Computed values

compound  symmetry  case  experiment  functional  remark  result
Sr2CaSnTe4  P2/m  neutral Sr vacancy (site 1 of 2), 32-atom cell, from the pure elements  -  vdW-DF2  -  formation enthalpy 4.70 eV
La₄Se₃SO₄  Cm  -  -  DFT-PBEsol  doubtful  hole effective mass (harmonic mean over directions) 0.635 m₀
Fe₂Rh₅AuAl₄  I4/mmm  -  -  MACE-MPA-0 (machine-learned potential)  doubtful: it relaxed to a cell whose proportions differ from the given one's by over 8%  formation enthalpy -0.63 eV per atom
Y₆CoBi₂  P6̄2m  -  -  SOGGA11  -  density of states within about 0.4 eV of the Fermi energy 1.193 states/eV per atom
MnPt₇Ge₂  I4/mmm  -  -  MACE-MPA-0 (machine-learned potential)  -  B0 184 GPa
ordered Mg₀.₄Zn₀.₆S₀.₈Se₀.₂  I4̄m2  P(S) center (next to 4 Zn), 1-in-12 replacement  -  DD-PBE0  -  computed largest gap near EF 2.255 eV; computed gap between the highest occupied and lowest unoccupied levels 1.100 eV; net spin magnetic moment per cell 1 Bohr magnetons; largest on-site spin moment 0.362 Bohr magnetons
tin arsenide  -  slab model of the (101̄0) surface, thickness ≈ 10 Å, Sb substituted for the outermost As  -  hybrid DFT (HSE06)  -  density of states within about 0.2 eV of the Fermi energy 0.363 states/eV per atom
Ge₂Si  P1  Bi(Ge) center (site 2 of 8), 1-in-16 replacement  -  rev-vdW-DF2  doubtful: it includes the strain energy of another functional's geometry  substitution energy E_sub 1.38 eV
AuCu  Pmma  Vac(Au)⁰ center, 32-site supercell  -  BEEF-vdW  -  density of states within about 0.4 eV of the Fermi energy 0.285 states/eV per atom
V₄Cr₄Mo  Cm  -  -  DFT (r2SCAN)  -  computed Eg 0.00 eV
MnCoO₄  C2/m  two-dimensional crystal, 2-layer stack  -  HISS  doubtful: this k-mesh is coarse for a metal  ionization potential (IP) 10.17 eV
Ag₂Cu₄BiAsSe₈  Amm2  -  -  DFT (LDA)  doubtful: it includes the strain energy of another functional's geometry  formation enthalpy -0.07 eV per atom
β-gallium nitride  -  As(Ga) center, 1-in-16 replacement  undoped GaN (zincblende, F-43m): band gap 3.3 eV (0 K)  r2SCAN+rVV10  -  computed largest gap near EF 1.378 eV; computed gap between the highest occupied and lowest unoccupied levels 1.012 eV
ZrBrCl  P2₁/m  two-dimensional crystal, 2-layer stack  -  rVV10  -  electron affinity (EA) 4.18 eV
InSb₂Te₂Se₂  P2/m  -  -  MS1  doubtful: it includes the strain energy of another functional's geometry  alloy formation enthalpy from the R3̄m parent compounds InSb₂Te₄ and InSb₂Se₄ 11.38 meV per atom
HfGeTe  P4/nmm  (1 0 0) surface plane, 7.7 Å slab  -  DFT (r2SCAN)  doubtful: it includes the strain energy of another functional's geometry  surface energy per unit area 1.18 J/m²